First-principles data

r2SCAN+rVV10 predicts that Ba3 N1 P1 (space group P6<sub>3</sub>/mmc, hexagonal) (remark: has imaginary modes) has a most imaginary phonon frequency of -32 cm-1 and a highest phonon frequency of 481 cm-1.